DFT results

AlV3O6 [Ia-3], bands: r2scan, kelvin: 600 by r2SCAN+DMFT on the frontier bands at 600 K → instantaneous local magnetic moment along one axis from DMFT on the frontier bands 1.99 μB